At the hybrid DFT (HSE06) level, Ge(Co)⁰ (site 2 of 2) in clinopyroxene CoGeO₃ (40 atoms/cell) shows an average outward displacement of the defect's nearest neighbors of 0.111 Å and a largest displacement magnitude among host-lattice atoms of 0.241 Å.
At the DFT (r2SCAN) level, V(Ni)⁰ in Co₇Ni₂ (No. 162) (27 atoms/cell) shows an average outward displacement of the defect's nearest neighbors of -0.012 Å and a largest displacement magnitude among host-lattice atoms of 0.020 Å.
At the DFT (r2SCAN) level, V(Ca)⁰ in Ca₃Ge₄Ir₄ (No. 217) (33 atoms/cell) shows an average outward displacement of the defect's nearest neighbors of -0.033 Å and a largest displacement magnitude among host-lattice atoms of 0.451 Å.
At the DFT (r2SCAN) level, V(Sc)⁰ (site 3 of 3) in GaRu₄Sc₅ (No. 123) (40 atoms/cell) shows an average outward displacement of the defect's nearest neighbors of -0.158 Å and a largest displacement magnitude among host-lattice atoms of 0.431 Å.